Relaxed structures from a DFT study of Al(CH3)2 adsorbed on Al-terminated Al3Ta(110) precovered with 8.6 CH3 per nm²

They can include metastable forms and reference structures, such as a clean host or a free molecule. Learned potentials proposed many of the starting structures, and made any amorphous part.

A slab (Al67C14H42Ta18), relaxed in rev-vdW-DF2 with the first 48 atoms held:
141
Lattice="10.8783 0 0 -2.7196 12.8247 0 0 0 25" pbc="T T F"
Al 1.36 2.138 6
Al 4.079 2.138 6
Al 6.799 2.138 6
Al 9.518 2.138 6
Al -1.36 6.412 6
Al 1.36 6.412 6
Al 4.079 6.412 6
Al 6.799 6.412 6
Al -1.36 10.687 6
Al 1.36 10.687 6
Al 4.079 10.687 6
Al 6.799 10.687 6
Al 0 0 7.36
Ta 2.72 0 7.36
Al 5.439 0 7.36
Ta 8.159 0 7.36
Ta 0 4.275 7.36
Al 2.72 4.275 7.36
Ta 5.439 4.275 7.36
Al 8.159 4.275 7.36
Al 0 8.55 7.36
Ta 2.72 8.55 7.36
Al 5.439 8.55 7.36
Ta 8.159 8.55 7.36
Al 1.36 2.138 8.72
Al 4.079 2.138 8.72
Al 6.799 2.138 8.72
Al 9.518 2.138 8.72
Al -1.36 6.412 8.72
Al 1.36 6.412 8.72
Al 4.079 6.412 8.72
Al 6.799 6.412 8.72
Al -1.36 10.687 8.72
Al 1.36 10.687 8.72
Al 4.079 10.687 8.72
Al 6.799 10.687 8.72
Ta 0 0 10.079
Al 2.72 0 10.079
Ta 5.439 0 10.079
Al 8.159 0 10.079
Al 0 4.275 10.079
Ta 2.72 4.275 10.079
Al 5.439 4.275 10.079
Ta 8.159 4.275 10.079
Ta 0 8.55 10.079
Al 2.72 8.55 10.079
Ta 5.439 8.55 10.079
Al 8.159 8.55 10.079
Al 1.373 2.135 11.427
Al 6.802 2.118 11.362
Al 9.524 2.152 11.436
Al 1.36 6.387 11.38
Al 4.084 6.415 11.377
Al -1.368 10.729 11.377
Al 1.357 10.669 11.432
Al 4.079 10.679 11.44
Al 4.1 2.118 11.473
Al 6.82 6.423 11.472
Al 6.797 10.724 11.467
Al -1.336 6.404 11.598
Ta 0.075 4.227 12.714
Ta 8.173 8.628 12.736
Ta 2.704 0.016 12.805
Ta 8.12 0.011 12.835
Ta 2.727 8.533 12.759
Al 10.826 0.127 12.897
Al 2.774 4.231 12.902
Ta 5.485 4.258 12.885
Al 0.026 8.547 12.877
Al 5.457 8.581 12.94
Al 2.683 12.709 12.927
Al 8.219 4.354 12.971
Al 6.87 2.124 13.91
Al 1.326 6.378 13.932
Al -1.366 10.724 13.942
Al 4.124 6.363 13.952
Al 1.421 2.291 14.179
Al 9.605 2.253 14.239
Al 6.851 6.581 14.248
Al 1.418 10.585 14.218
Al 4.112 10.608 14.202
Al 4.162 1.994 14.306
Al 6.826 10.706 14.309
H -0.325 4.433 14.821
H 2.409 0.22 14.946
H 2.742 8.512 15.021
C -0.006 5.49 15.102
Al 9.038 8.137 15.106
C 7.428 0.505 15.206
C 2.864 7.413 15.245
C -1.049 12.229 15.239
H -0.963 5.996 15.286
H 3.924 12.636 15.518
H -1.975 12.75 15.503
H 8.372 0.225 15.677
Al 5.355 4.308 15.738
H 7.165 1.433 15.782
H 2.02 7.139 15.904
H 3.737 7.413 15.925
C 1.705 2.599 16.146
H 0.486 5.303 16.072
H -0.58 11.842 16.148
C 1.082 10.324 16.196
C 4.297 10.291 16.204
H 5.275 0.697 16.338
C 4.457 1.42 16.255
C 9.604 2.229 16.262
C 6.7 6.976 16.261
C 7.276 10.849 16.291
H 2.7 2.975 16.373
H 6.838 8.061 16.41
H 4.826 9.341 16.373
H 1.004 3.378 16.462
H 0.04 10.128 16.467
H 8.348 10.728 16.497
H 3.542 0.891 16.55
H 10.284 1.437 16.614
H 9.992 3.182 16.644
H 2.87 5.083 16.585
H 1.649 9.454 16.553
H 7.841 4.144 16.655
H 5.701 6.768 16.671
H 3.327 10.214 16.701
H 4.857 11.077 16.72
H 6.984 11.82 16.727
H 1.532 1.715 16.774
H 8.647 2.071 16.76
H 1.417 11.203 16.771
H 7.406 6.453 16.916
H 6.753 10.075 16.869
H 4.626 2.179 17.033
C 6.829 3.918 17.018
C 3.883 4.925 16.975
C -1.171 7.957 16.96
H -0.073 7.966 17
H 6.824 2.879 17.383
H 9.366 7.005 17.39
H 4.192 5.846 17.498
H -1.54 8.767 17.608
H 3.808 4.157 17.765
H 6.638 4.551 17.902

A slab (Al67C14H42Ta18), relaxed in rev-vdW-DF2 with the first 48 atoms held:
141
Lattice="10.8783 0 0 -2.7196 12.8247 0 0 0 25" pbc="T T F"
Al 1.36 2.138 6
Al 4.079 2.138 6
Al 6.799 2.138 6
Al 9.518 2.138 6
Al -1.36 6.412 6
Al 1.36 6.412 6
Al 4.079 6.412 6
Al 6.799 6.412 6
Al -1.36 10.687 6
Al 1.36 10.687 6
Al 4.079 10.687 6
Al 6.799 10.687 6
Al 0 0 7.36
Ta 2.72 0 7.36
Al 5.439 0 7.36
Ta 8.159 0 7.36
Ta 0 4.275 7.36
Al 2.72 4.275 7.36
Ta 5.439 4.275 7.36
Al 8.159 4.275 7.36
Al 0 8.55 7.36
Ta 2.72 8.55 7.36
Al 5.439 8.55 7.36
Ta 8.159 8.55 7.36
Al 1.36 2.138 8.72
Al 4.079 2.138 8.72
Al 6.799 2.138 8.72
Al 9.518 2.138 8.72
Al -1.36 6.412 8.72
Al 1.36 6.412 8.72
Al 4.079 6.412 8.72
Al 6.799 6.412 8.72
Al -1.36 10.687 8.72
Al 1.36 10.687 8.72
Al 4.079 10.687 8.72
Al 6.799 10.687 8.72
Ta 0 0 10.079
Al 2.72 0 10.079
Ta 5.439 0 10.079
Al 8.159 0 10.079
Al 0 4.275 10.079
Ta 2.72 4.275 10.079
Al 5.439 4.275 10.079
Ta 8.159 4.275 10.079
Ta 0 8.55 10.079
Al 2.72 8.55 10.079
Ta 5.439 8.55 10.079
Al 8.159 8.55 10.079
Al 1.353 2.126 11.419
Al 6.788 2.112 11.359
Al 1.38 6.369 11.359
Al 4.093 6.419 11.386
Al -1.372 10.736 11.383
Al 1.35 10.664 11.443
Al 4.074 10.683 11.44
Al 4.09 2.103 11.481
Al 9.498 2.169 11.481
Al -1.342 6.429 11.505
Al 6.802 6.422 11.469
Al 6.793 10.722 11.451
Ta 8.151 8.62 12.662
Ta 8.112 0.005 12.811
Al 2.759 4.18 12.848
Ta 0.037 4.269 12.797
Ta 2.741 8.512 12.78
Ta -0.02 12.811 12.807
Al 10.816 0.09 12.905
Ta 5.46 4.253 12.875
Al 0 8.58 12.884
Al 5.464 8.61 12.912
Al 2.674 12.688 12.921
Al 8.21 4.444 13.17
Al 6.9 2.163 13.884
Al 1.27 6.443 13.884
Al 4.111 6.334 13.97
Al -1.387 10.609 13.969
Al 1.427 2.185 14.16
Al 1.41 10.534 14.232
Al 4.108 10.642 14.229
Al 4.184 1.984 14.327
Al 9.61 2.238 14.29
Al 6.786 6.608 14.253
Al 9.4 6.803 14.339
Al 6.827 10.646 14.279
H 2.453 0.096 14.994
H 0.161 4.227 15.023
H 2.758 8.483 15.025
C 7.408 0.552 15.16
C -1.039 12.124 15.241
C 0.791 5.127 15.285
C 3.103 7.445 15.325
H -1.957 12.657 15.508
H 3.866 12.746 15.485
H 8.341 0.201 15.607
H 1.734 4.71 15.643
H 7.234 1.492 15.746
Al 5.535 4.395 15.758
H 2.307 7.029 15.96
H 3.947 7.687 15.988
H 4.824 0.246 16.129
C 1.754 2.405 16.147
H 0.242 5.577 16.116
H 6.203 8.205 16.092
H -0.607 11.685 16.147
C 4.619 1.324 16.223
C 6.375 7.122 16.187
C 0.983 10.11 16.169
C 9.645 2.111 16.313
C -1.211 7.222 16.29
H -0.03 9.704 16.305
C 4.095 10.6 16.268
C 7.254 10.711 16.265
H 2.672 2.958 16.351
H 8.127 4.247 16.385
H -0.182 7.517 16.542
H 9.019 8.091 16.49
H 1.681 9.341 16.526
H 8.287 10.39 16.47
H 10.344 1.323 16.631
H 0.95 2.974 16.612
H 1.817 1.436 16.655
H 5.484 1.771 16.735
H 10.007 3.062 16.727
H 5.52 6.71 16.737
H 4.211 9.578 16.656
H 3.166 11.001 16.689
H 4.912 11.201 16.675
H 7.133 11.72 16.694
H 8.695 1.917 16.813
H 7.258 6.979 16.818
H 6.601 10.034 16.829
H 1.09 10.976 16.84
H 3.772 1.422 16.907
C 7.153 4.126 16.88
H 3.131 5.053 16.915
H 9.364 6.411 16.972
C 4.132 4.684 17.166
H 7.153 3.151 17.393
H 4.008 3.737 17.717
H 7.086 4.883 17.679
H 4.569 5.391 17.891

A slab (Al67C14H42Ta18), relaxed in rev-vdW-DF2 with the first 48 atoms held:
141
Lattice="10.8783 0 0 -2.7196 12.8247 0 0 0 25" pbc="T T F"
Al 1.36 2.138 6
Al 4.079 2.138 6
Al 6.799 2.138 6
Al 9.518 2.138 6
Al -1.36 6.412 6
Al 1.36 6.412 6
Al 4.079 6.412 6
Al 6.799 6.412 6
Al -1.36 10.687 6
Al 1.36 10.687 6
Al 4.079 10.687 6
Al 6.799 10.687 6
Al 0 0 7.36
Ta 2.72 0 7.36
Al 5.439 0 7.36
Ta 8.159 0 7.36
Ta 0 4.275 7.36
Al 2.72 4.275 7.36
Ta 5.439 4.275 7.36
Al 8.159 4.275 7.36
Al 0 8.55 7.36
Ta 2.72 8.55 7.36
Al 5.439 8.55 7.36
Ta 8.159 8.55 7.36
Al 1.36 2.138 8.72
Al 4.079 2.138 8.72
Al 6.799 2.138 8.72
Al 9.518 2.138 8.72
Al -1.36 6.412 8.72
Al 1.36 6.412 8.72
Al 4.079 6.412 8.72
Al 6.799 6.412 8.72
Al -1.36 10.687 8.72
Al 1.36 10.687 8.72
Al 4.079 10.687 8.72
Al 6.799 10.687 8.72
Ta 0 0 10.079
Al 2.72 0 10.079
Ta 5.439 0 10.079
Al 8.159 0 10.079
Al 0 4.275 10.079
Ta 2.72 4.275 10.079
Al 5.439 4.275 10.079
Ta 8.159 4.275 10.079
Ta 0 8.55 10.079
Al 2.72 8.55 10.079
Ta 5.439 8.55 10.079
Al 8.159 8.55 10.079
Al 1.365 2.125 11.429
Al 4.093 2.129 11.366
Al 9.516 2.139 11.439
Al -1.349 6.399 11.439
Al 6.787 6.431 11.414
Al 6.79 10.719 11.357
Al 6.802 2.125 11.472
Al 4.043 6.399 11.455
Al -1.37 10.682 11.454
Al 1.358 10.688 11.459
Al 4.08 10.686 11.484
Al 1.337 6.395 11.589
Ta 2.738 0.006 12.688
Ta 0.012 4.197 12.723
Ta 2.68 8.537 12.707
Ta 8.187 0.023 12.802
Al 5.373 8.545 12.844
Ta 8.113 8.564 12.813
Al 0.044 0.056 12.856
Al 2.733 4.199 12.877
Ta 5.442 4.27 12.853
Al 8.182 4.257 12.927
Al -0.035 8.591 13.015
Al 2.742 12.732 13.005
Al 6.75 10.682 13.915
Al 4.051 2.111 13.993
Al 6.772 6.367 14.035
Al -1.268 6.346 14.11
Al 1.381 1.98 14.249
Al 9.542 2.303 14.219
Al 4.001 6.488 14.2
Al 6.775 2.011 14.275
Al 3.958 10.384 14.321
Al -1.4 10.741 14.271
Al 1.306 10.745 14.252
H 0.586 4.567 14.779
H 8.435 0.141 14.987
Al 1.523 7.28 14.953
H 7.889 8.638 15.078
H 2.33 4.664 15.169
C 1.395 5.239 15.231
C 6.404 12.109 15.27
C 7.119 7.853 15.353
H 6.205 8.4 15.602
H 7.343 12.573 15.582
Al 5.348 4.112 15.688
C 9.41 6.056 16.083
H 5.904 11.664 16.135
C 6.431 1.436 16.204
C 1.153 1.571 16.215
H 3.525 2.057 16.242
C 9.204 2.68 16.16
C 3.976 6.622 16.245
C 1.32 11.393 16.168
H 0.576 12.2 16.217
H 5.461 0.936 16.306
H 8.337 3.337 16.287
H 1.109 5.157 16.297
H 8.463 5.536 16.263
H 7.556 7.426 16.261
C 4.245 10.185 16.303
C -1.783 10.699 16.254
H 7.204 0.677 16.396
H 0.218 1.043 16.435
H 2.294 11.819 16.432
H 1.975 0.906 16.516
H 10.081 3.242 16.509
H -0.692 5.403 16.487
H 8.083 10.342 16.497
C 3.915 3.025 16.599
H 4.959 6.97 16.588
H 3.272 7.386 16.604
H 3.436 9.524 16.64
H 5.196 9.715 16.593
H -1.462 6.985 16.665
C 0.999 8.008 16.738
H 0.02 8.504 16.727
H -1.66 11.693 16.705
H 9.074 1.805 16.809
H 3.023 3.625 16.825
H 3.725 5.716 16.818
H -1.076 10.024 16.756
H 1.181 2.459 16.86
H 1.063 10.637 16.918
H 4.15 11.123 16.869
H 6.521 2.168 17.016
H 6.719 5.845 17.247
H 1.713 8.726 17.162
C 6.324 4.824 17.287
H 0.926 7.163 17.445
H 4.399 2.766 17.557
H 7.138 4.173 17.638
H 5.551 4.82 18.076

A slab (Al67C14H42Ta18), relaxed in rev-vdW-DF2 with the first 48 atoms held:
141
Lattice="10.8783 0 0 -2.7196 12.8247 0 0 0 25" pbc="T T F"
Al 1.36 2.138 6
Al 4.079 2.138 6
Al 6.799 2.138 6
Al 9.518 2.138 6
Al -1.36 6.412 6
Al 1.36 6.412 6
Al 4.079 6.412 6
Al 6.799 6.412 6
Al -1.36 10.687 6
Al 1.36 10.687 6
Al 4.079 10.687 6
Al 6.799 10.687 6
Al 0 0 7.36
Ta 2.72 0 7.36
Al 5.439 0 7.36
Ta 8.159 0 7.36
Ta 0 4.275 7.36
Al 2.72 4.275 7.36
Ta 5.439 4.275 7.36
Al 8.159 4.275 7.36
Al 0 8.55 7.36
Ta 2.72 8.55 7.36
Al 5.439 8.55 7.36
Ta 8.159 8.55 7.36
Al 1.36 2.138 8.72
Al 4.079 2.138 8.72
Al 6.799 2.138 8.72
Al 9.518 2.138 8.72
Al -1.36 6.412 8.72
Al 1.36 6.412 8.72
Al 4.079 6.412 8.72
Al 6.799 6.412 8.72
Al -1.36 10.687 8.72
Al 1.36 10.687 8.72
Al 4.079 10.687 8.72
Al 6.799 10.687 8.72
Ta 0 0 10.079
Al 2.72 0 10.079
Ta 5.439 0 10.079
Al 8.159 0 10.079
Al 0 4.275 10.079
Ta 2.72 4.275 10.079
Al 5.439 4.275 10.079
Ta 8.159 4.275 10.079
Ta 0 8.55 10.079
Al 2.72 8.55 10.079
Ta 5.439 8.55 10.079
Al 8.159 8.55 10.079
Al 1.38 6.404 11.34
Al 1.363 2.139 11.409
Al 6.775 2.104 11.363
Al 4.092 6.414 11.368
Al -1.361 10.711 11.43
Al 1.348 10.66 11.438
Al 4.081 10.676 11.442
Al 4.084 2.106 11.472
Al 9.491 2.159 11.467
Al -1.349 6.431 11.478
Al 6.8 6.439 11.484
Al 6.807 10.714 11.472
Ta 0.036 4.285 12.649
Ta 2.696 0.018 12.804
Ta 8.087 0.013 12.794
Ta 2.766 8.518 12.755
Al 10.804 0.164 12.913
Al 2.746 4.201 12.856
Ta 5.45 4.256 12.865
Al 0.054 8.476 12.895
Ta 8.221 8.603 12.868
Al 2.658 12.685 12.927
Al 8.207 4.346 13.025
Al 5.49 8.617 12.993
Al 6.884 2.181 13.897
Al 1.371 6.283 13.892
Al 4.114 6.335 13.932
Al -1.364 10.68 14.012
Al 1.369 2.311 14.126
Al 1.396 10.507 14.222
Al 4.073 10.622 14.236
Al 4.132 2.035 14.3
Al 9.613 2.328 14.294
Al -1.266 6.278 14.287
Al 6.835 6.517 14.276
Al 6.745 10.885 14.279
H 2.537 0.191 15.049
H 2.707 8.378 15.099
C 7.262 0.638 15.218
C 2.791 7.273 15.273
C 8.841 9.004 15.256
C -0.977 12.251 15.267
H 6.425 0.009 15.512
H 8.204 0.201 15.546
H -1.873 12.815 15.543
H -1.258 8.312 15.572
H 7.899 8.703 15.713
Al 5.473 4.336 15.763
H -1.814 9.913 15.848
H 7.186 1.54 15.87
H 1.904 7.002 15.888
C 1.713 2.948 15.994
H 3.627 7.17 15.992
H 2.695 3.417 16.08
H 0.974 3.751 16.12
H 6.015 8.169 16.064
H 4.627 0.334 16.177
C 4.418 1.414 16.234
C 6.332 7.117 16.175
C 1.01 10.125 16.185
H -0.566 11.764 16.16
C 9.74 2.053 16.301
H 8.072 4.003 16.299
C -0.958 6.185 16.291
C 4.034 10.536 16.267
C 7.088 11.124 16.279
H 0.02 9.714 16.406
H 10.481 1.273 16.529
H -0.681 5.141 16.506
H 1.735 9.381 16.538
H -0.122 6.819 16.635
H 4.042 9.488 16.606
H 8.12 11.304 16.591
H 6.524 11.993 16.647
H 5.522 6.617 16.719
H 3.14 11.01 16.683
H 4.885 11.035 16.728
H 3.503 1.531 16.826
H 8.819 1.782 16.823
H 5.236 1.86 16.818
H 1.6 2.222 16.81
H 10.097 2.982 16.763
C 7.116 4.005 16.835
H 7.201 7.09 16.849
H 6.736 10.245 16.84
H 1.145 11.017 16.816
H 9.056 6.438 16.922
H 3.175 5.193 17.031
C 4.147 4.726 17.231
H 7.051 3.068 17.415
H 7.161 4.813 17.584
H 3.939 3.778 17.753
H 4.683 5.355 17.961

A slab (Al66C12H36Ta18), relaxed in rev-vdW-DF2 with the first 48 atoms held:
132
Lattice="10.8783 0 0 -2.7196 12.8247 0 0 0 25" pbc="T T F"
Al 1.36 2.138 6
Al 4.079 2.138 6
Al 6.799 2.138 6
Al 9.518 2.138 6
Al -1.36 6.412 6
Al 1.36 6.412 6
Al 4.079 6.412 6
Al 6.799 6.412 6
Al -1.36 10.687 6
Al 1.36 10.687 6
Al 4.079 10.687 6
Al 6.799 10.687 6
Al 0 0 7.36
Ta 2.72 0 7.36
Al 5.439 0 7.36
Ta 8.159 0 7.36
Ta 0 4.275 7.36
Al 2.72 4.275 7.36
Ta 5.439 4.275 7.36
Al 8.159 4.275 7.36
Al 0 8.55 7.36
Ta 2.72 8.55 7.36
Al 5.439 8.55 7.36
Ta 8.159 8.55 7.36
Al 1.36 2.138 8.72
Al 4.079 2.138 8.72
Al 6.799 2.138 8.72
Al 9.518 2.138 8.72
Al -1.36 6.412 8.72
Al 1.36 6.412 8.72
Al 4.079 6.412 8.72
Al 6.799 6.412 8.72
Al -1.36 10.687 8.72
Al 1.36 10.687 8.72
Al 4.079 10.687 8.72
Al 6.799 10.687 8.72
Ta 0 0 10.079
Al 2.72 0 10.079
Ta 5.439 0 10.079
Al 8.159 0 10.079
Al 0 4.275 10.079
Ta 2.72 4.275 10.079
Al 5.439 4.275 10.079
Ta 8.159 4.275 10.079
Ta 0 8.55 10.079
Al 2.72 8.55 10.079
Ta 5.439 8.55 10.079
Al 8.159 8.55 10.079
Al 4.094 2.132 11.316
Al 1.376 2.122 11.426
Al 6.822 2.136 11.443
Al 9.541 2.133 11.449
Al 4.044 6.411 11.444
Al 6.786 6.432 11.406
Al 6.769 10.712 11.357
Al 9.516 6.378 11.47
Al -1.373 10.687 11.461
Al 1.391 10.681 11.455
Al 1.332 6.381 11.595
Al 4.086 10.711 11.617
Ta 2.781 0.001 12.691
Ta 8.225 0.082 12.743
Ta 5.43 4.273 12.726
Ta 0.021 4.164 12.758
Al 2.736 4.212 12.838
Ta 2.684 8.504 12.778
Ta 8.073 8.568 12.849
Al 0.07 0.045 12.935
Al 5.366 8.556 12.863
Al 2.78 12.82 12.897
Al 8.18 4.171 12.993
Al -0.072 8.563 13.05
Al 4.126 2.116 13.887
Al 6.761 10.754 13.908
Al 6.773 6.348 14.03
Al 1.48 2.039 14.23
Al -1.306 6.281 14.161
Al 4.011 6.298 14.212
Al 1.45 10.729 14.174
Al 6.771 2.136 14.284
Al 9.577 2.122 14.288
Al -1.348 10.769 14.276
H 0.536 4.328 14.802
H 5.093 12.714 14.841
Al 1.355 7.125 14.857
H 7.885 8.68 15.074
C 1.222 5.131 15.249
Al 3.476 9.045 15.178
C 5.556 11.717 15.151
H 2.184 4.619 15.377
C 7.187 7.83 15.364
H 4.692 11.142 15.502
H 6.267 8.327 15.688
C 1.777 11.456 16.047
H 6.166 12.012 16.02
C 9.161 5.642 16.051
H 1.069 12.296 16.12
C 2.065 2.123 16.167
H 9.74 4.726 16.214
H 8.106 5.353 16.184
C 4.19 5.976 16.215
H 7.699 7.402 16.233
H 2.784 11.88 16.179
C 9.733 1.829 16.277
C 6.385 2.069 16.264
H 3.088 2.519 16.308
H 4.328 4.884 16.307
H 0.777 5.164 16.26
C -1.713 10.94 16.255
H 10.486 1.059 16.502
H 5.312 2.183 16.491
H -2.082 11.954 16.48
H 2.075 1.09 16.553
H 5.092 6.448 16.633
H -0.022 8.52 16.575
H 8.422 10.22 16.634
H 6.718 1.133 16.74
H 8.784 1.49 16.709
C 0.926 7.96 16.651
H 1.406 2.732 16.803
H 10.034 2.741 16.813
H 6.903 2.911 16.754
H 9.418 6.366 16.84
H -0.79 10.794 16.836
H 3.338 6.263 16.852
H 1.572 10.771 16.882
C 4.175 9.252 17.021
H 1.646 8.649 17.114
H 5.26 9.432 17.054
H 0.771 7.146 17.38
H 3.69 10.106 17.516
H 3.965 8.352 17.615
